Calculated properties

RPBE ΔSCF on r2SCAN+rVV10 geometries run on clean TiN(100), Ti atom (bonded to 4 Cl, and to N of the surface) of intact adsorbed TiCl4, θ = 0.86 nm⁻² (remark: its lab check passed, but had no case like this; less sure for a transition metal in a compound) finished: Ti 2p3/2 core-level shift with respect to the substrate line = 0.07 eV
r2SCAN ΔSCF on r2SCAN+rVV10 geometries run on clean C54-TiSi2(001), surface Ti atom (bonded to H and 8 Si; level with the adsorbate-free surface's top heavy atom) beside intact adsorbed AlEt3, θ = 0.64 nm⁻² (remark: its lab check passed, but had no case like this; the thin slab distorts; the surface is metastable, as it has a lower form) finished: Ti 2p3/2 core-level shift with respect to the substrate line = 0.49 eV, initial-state term of ΔE_B(Ti 2p3/2) relative to the substrate line = 0.87 eV, Ti 2p3/2 final-state shift vs. the substrate line = -0.38 eV